Simulation summary

When caesium tetrafluoroberyllate in #62 is calculated with HSE06, the calculated least direct gap is 9.35 eV and the calculated band gap with spin-orbit coupling is 9.24 eV.
We ran HSE06 on KCd4Ga5S12 in #1 and found that its calculated least direct gap is 3.18 eV and its calculated band gap with spin-orbit coupling is 3.16 eV.
When AlGeTe in #166 is calculated with HSE06, the calculated least direct gap is 1.28 eV and the calculated band gap with spin-orbit coupling is 1.21 eV.
When Ba4Sn3O10 in #139 (non-spin-polarized) is calculated with r²SCAN, the calculated least direct gap is 2.52 eV.
When BaAg2GeS4 in #121 is calculated with HSE06+D3, the calculated least direct gap is 2.03 eV.
When RbIn3O5 in #62 is calculated with HSE06, the calculated least direct gap is 3.01 eV.
When BaBe(PO4)F in #9 is calculated with r²SCAN, the calculated least direct gap is 7.29 eV.
When arsenious oxide in #4 is calculated with HSE06, the calculated least direct gap is 4.76 eV. Experiment gives As2O3 (monoclinic, P21/c) a band gap of 4.0 eV.
When AgCuZnSnTe4 in #82 is calculated with HSE06, the calculated least direct gap is 0.92 eV and the calculated band gap with spin-orbit coupling is 0.66 eV.
We ran HSE06 on ordered Mg0.5Zn0.5SiP2 in #82 and found that its calculated least direct gap is 2.02 eV.
When ordered BaHf0.5Ti0.5O3 in #99 is calculated with HSE06, the calculated least direct gap is 4.09 eV.
When BiSnO2Br in #63 is calculated with HSE06, the calculated least direct gap is 2.40 eV.